Computed values

* alpha-quartz silica (space group P3_221, trigonal), Zr on the Si site complexed with Ge on the Si site, charge -1, spin 1/2, about C1 symmetry, nucleus: Si with 4 O at 1.59 to 1.64 Å, 3.08 Å from the atom with the most spin: HSE06 (remark: a lower, rearranged state exists; the isotropic part lacks core polarization) principal ²⁹Si hyperfine value (smallest in size) -16.3 MHz, principal ²⁹Si hyperfine value (middle in size) -16.6 MHz, principal ²⁹Si hyperfine value (largest in size) -23.2 MHz
* 4H-SiC (space group P63mc), Cl on C's site next to Mg on Si's site, 4H polytype, charge 0, C1 symmetry: RPBE at r²SCAN's lattice mean distance from Mg to 3 C neighbours (for the defect's Mg) 2.021 Å
* product complex of the gas-phase protolysis Ir(acac)(CO)2 + HBr → IrBr(CO)2 + Hacac, singlet; Hacac: acetylacetone (enol), acac: acetylacetonate: PW6B95-D3(BJ)//ωB97X-D3(BJ) (remark: not checked against measurements) enthalpy at 298 K relative to the separated reactants -56.7 kJ/mol
* TiI4(g) + 3 Si2H6(g) → TiSi2(s) + SiI4(g) + 3 H2(g) + 3 SiH4(g): optB88-vdW//rev-vdW-DF2 (remark: this method missed its lab check, putting depositions too far uphill) electronic reaction energy -0.08 eV, reaction free energy with each gas at 1 bar (200 °C) -1.44 eV, reaction free energy with each gas at 1 bar (300 °C) -1.69 eV, reaction free energy with each gas at 1 bar (400 °C) -1.93 eV